DFT results

amorphous Si3N4 terminated with 4.3 F and 4.3 NH per nm², surface N atom (bonded to H and 2 Si, and to Al of the adsorbate; 0.8 Å below the adsorbate-free surface's top heavy atom) beside intact adsorbed AlMe3, θ = 0.86 nm⁻²; r2SCAN on r2SCAN+rVV10 geometries (remark: one small patch, and a learned potential made the glass; the surface is metastable, as it has a lower form); ground-state Bader charge of N -2.03 e; QTAIM charge of N in the presence of the core hole, including the hole's charge -1.63 e
bare cubic TaN(100), distorted, N atom (bonded to 2 C and Zr, and to Ta of the surface; N-C 1.47 to 1.48 Å, N-Zr 2.18 Å, N-surface Ta 2.34 Å) of intact adsorbed Zr(NEtMe)4, coverage 0.65 per nm²; r2SCAN on r2SCAN+rVV10 geometries (remark: the thin slab distorts; the surface is metastable, as it has a lower form; the hole is probably overscreened in this small cell); QTAIM charge of N in the presence of the core hole, including the hole's charge -1.21 e; Bader electron gain ΔN of the adsorbate in response to core ionization (overestimates the transferred charge) 0.63